half-Heusler ScPtSb, hydrogen interstitial, in the growth limit that most favours this defect by r2SCAN with HSE06 band edges → formation energy in the +1 charge state with the Fermi level at the valence band maximum 1.79 eV, formation energy in the -1 charge state with the Fermi level at the valence band maximum 2.24 eV
Ca3 Ga2 P4 in C2/c, No. 15, substitutional europium impurity at the calcium site, reduced coordinates (0, 0.1, 0.25), position 4e by r2SCAN with HSE06 band edges → zero-phonon energy for electron capture at a centre of charge +1 1.51 eV, lattice relaxation energy for electron capture by the +1 charge state 0.14 eV, PL peak position for radiative electron capture by the +1 charge state 1.38 eV, FWHM at room temperature of the luminescence from electron capture by a centre of charge +1 0.20 eV
Cs3 Pm1 Pr2 S6 in C2/m, No. 12, substitutional fluorine impurity at the sulfur site, 4i position, fractional coordinates 0.23, 0, 0.69 by HSE06 (remark: 4f levels left out) → (+/0) defect level above the top of the valence band 2.96 eV, (+/0) defect level below the bottom of the conduction band 0.04 eV
Al3 As5 Ba3 in R3̄c, No. 167, aluminum vacancy, reduced coordinates (0.27, 0, 0.25), position 18e by r2SCAN+rVV10 with HSE06 band edges (remark: further charges may be stable) → (2+/+) defect level above the top of the valence band 0.06 eV, (2+/+) defect level below the bottom of the conduction band 1.89 eV, (+/-) defect level above the top of the valence band 0.12 eV, (+/-) defect level below the bottom of the conduction band 1.83 eV, (-/3-) defect level above the top of the valence band 1.15 eV, (-/3-) defect level below the bottom of the conduction band 0.80 eV
P1 Te2 V2 in R3̄m, No. 166 by r2SCAN+rVV10 → monolayer thickness t (top to bottom atomic plane) 6.00 Å, relaxation strain of the exfoliated layer -0.3 %, bulk interlayer spacing 9.50 Å, shortest interlayer contact distance d_min 4.09 Å
Ba2 O4 Ti1 in P2₁/c, No. 14, titanium self-interstitial by HSE06 → (+/0) defect level above the top of the valence band 4.91 eV, (+/0) defect level below the bottom of the conduction band 0.86 eV, (0/-) defect level above the top of the valence band 4.98 eV, (0/-) defect level below the bottom of the conduction band 0.78 eV, (-/2-) defect level above the top of the valence band 5.43 eV, (-/2-) defect level below the bottom of the conduction band 0.33 eV
Al1 Ga1 Sb2 in R3m, No. 160, antimony vacancy, Wyckoff position 3a (0, 0, 0.63) by HSE06 → (3+/+) defect level above the top of the valence band 0.09 eV, (3+/+) defect level below the bottom of the conduction band 0.96 eV, (+/-) defect level above the top of the valence band 0.45 eV, (+/-) defect level below the bottom of the conduction band 0.60 eV
(001)-oriented H3 Na1 O6 Se2 surface in P2₁/c, No. 14, outermost layer O, subsurface HSe by r²SCAN → occupied surface-state level above the bulk VBM 0.34 eV, half the trace of the surface stress tensor (tensile positive) 0.5 N/m
Hf1 O2 in Pca2₁, No. 29, complex formed by a substitutional scandium impurity at the hafnium site and a substitutional titanium impurity at the hafnium site by HSE06 (remark: some electrons of Sc_Hf–Ti_Hf(-6) may be the host's own; Sc_Hf–Ti_Hf(-6) may not be converged) → spin magnetic moment in the -6 charge state 1 μ_B
hcp Ru in P63/mmc, (10-11) surface, ending in Ru over Ru by r²SCAN → change in distance of the outermost Ru atoms from the slab midplane on relaxation -0.10 Å
(101)-oriented Al1 Rh4 Ti1 Zn2 surface in P4/mmm, No. 123, outermost layer half a plane of Zn, subsurface 2 Rh by r²SCAN → half the trace of the surface stress tensor (tensile positive) 2.0 N/m
zinc-blende InP in F-43m, Be on In's site next to Be on In's site by HSE06 → binding energy of the complex (positive means attraction) for Be_In⁻ + Be_In⁻ ⇌ (Be_In-Be_In)²⁻ -0.39 eV
(100)-oriented Ba4 In2 S5 Te2 surface in P4/mbm, No. 127, outermost layer Te, subsurface BaS₂ by r2SCAN+rVV10 → change in distance of the outermost Te atoms from the slab midplane on relaxation -0.02 Å
(001)-oriented tetragonal Ba₂CoSi₂O₇ surface, outermost layer 2 Ba, subsurface 2 O, from the bulk band edges by HSE06 → ionisation energy 2.6 eV
(010)-oriented Ag1 F6 O2 S1 Sb1 surface in P2₁/c, No. 14, outermost layer O (out of SO), subsurface F, F, O, S (out of SO) and 2 F, from the bulk band edges by HSE06 → ionisation energy 9.2 eV
4H-SiC in P63mc, Si on C's site next to interstitial N by r²SCAN (remark: Si_C–N_i(+3) can rearrange into a lower defect; Si_C–N_i can rearrange into a lower defect) → metastable (3+/2+) defect level above the top of the valence band 0.47 eV
HfI4 in C2/c, interstitial Hf by DD-RSH-CAM → (+/0) defect level above the top of the valence band 2.55 eV, (+/0) defect level below the bottom of the conduction band 1.04 eV, (0/-) defect level above the top of the valence band 2.95 eV, (0/-) defect level below the bottom of the conduction band 0.63 eV, (-/2-) defect level above the top of the valence band 3.37 eV, (-/2-) defect level below the bottom of the conduction band 0.21 eV
O5 Si1 Y2 in P2₁/c, No. 14, substitutional iron impurity at the yttrium site, reduced coordinates (0.03, 0.13, 0.23), position 4e by HSE06 → (2+/+) defect level above the top of the valence band 0.22 eV, (2+/+) defect level below the bottom of the conduction band 6.30 eV, (+/0) defect level above the top of the valence band 0.40 eV, (+/0) defect level below the bottom of the conduction band 6.12 eV, (0/-) defect level above the top of the valence band 2.99 eV, (0/-) defect level below the bottom of the conduction band 3.53 eV
Nb3Sb2Te5 in I-43m, F on Te's site, site 12d at 0.25 0.5 0, in the growth that favours it most by r2SCAN with HSE06 band edges (remark: further charges may be stable) → formation energy with the Fermi level at midgap 2.19 eV
Au1 Ge1 La1 in P6₃mc, No. 186, neutral gold vacancy, Au-rich conditions by r²SCAN → formation energy E_f 1.5 eV
(110)-oriented In1 Pd2 Sc2 surface in P4/mbm, No. 127, outermost layer half a plane of In, subsurface Sc by r²SCAN → surface energy σ 1.5 J/m^2
(110)-oriented B2 YRh surface, outermost layer YRh, subsurface YRh by r²SCAN → half the trace of the surface stress tensor (tensile positive) 2.4 N/m
(001)-oriented Ba6 Ge5 N2 surface in Pmmn, No. 59, outermost layer 2 Ba, subsurface Ge by r²SCAN → change in distance of the outermost Ba atoms from the slab midplane on relaxation -0.25 Å
C1 W2 in Pnnm, No. 58 by r²SCAN → ΔH_f 0.0 eV atom⁻¹; vs lab value: C1 W2 (phase not stated): formation enthalpy -6.3 kcal/mol (298 K, combustion calorimetry)
(001)-oriented Hf1 Mn1 Si1 surface in Pnma, No. 62, outermost layer Mn, subsurface Si by r²SCAN → change in distance of the outermost Mn atoms from the slab midplane on relaxation 0.04 Å
(100)-oriented Ga1 Pt1 Sc1 surface in Pnma, No. 62, outermost layer Sc, subsurface Ga by r²SCAN → change in distance of the outermost Sc atoms from the slab midplane on relaxation -0.34 Å
Bi1 In1 S3 in Pnma, No. 62, indium vacancy by r2SCAN+rVV10 with HSE06 band edges (remark: further charges may be stable) → FWHM at room temperature of the luminescence from electron capture by a centre of charge -2 0.33 eV
PdPtZn in Pm, (100) surface, ending in half a plane of Pd over Zn and Pd and, on the other side, ending in half a plane of Pd over Zn and Pt by r²SCAN → surface energy γ̄ (mean of top and bottom surfaces) 1.58 J/m^2, average isotropic surface stress (positive = tensile) 1.3 N/m
(010)-oriented Co1 O7 P2 Zn1 surface in P2₁/c, No. 14, outermost layer Zn, subsurface Co by r2SCAN+U → occupied surface-state level above the bulk VBM 0.17 eV, depth of empty surface states below the conduction band minimum 0.25 eV, half the trace of the surface stress tensor (tensile positive) 0.2 N/m
Cu1 Ga1 S4 Zn2 in I4̄2m, No. 121, substitutional lithium impurity at the zinc site, in the growth limit that most favours this defect by r2SCAN with HSE06 band edges → formation energy in the 0 charge state with the Fermi level at the valence band maximum 1.08 eV, formation energy in the -1 charge state with the Fermi level at the valence band maximum 1.20 eV
(112̄)-oriented Cr2 Ga1 Na1 O8 surface in C2/m, No. 12, outermost layer O, subsurface O, from the bulk band edges by HSE06 → EA 5.3 eV
(112̄0)-oriented Bi2 Cu1 Zr6 surface in P6̄2m, No. 189, outermost layer 2 Zr, subsurface CuBi₂ by r²SCAN → workfunction 3.3 eV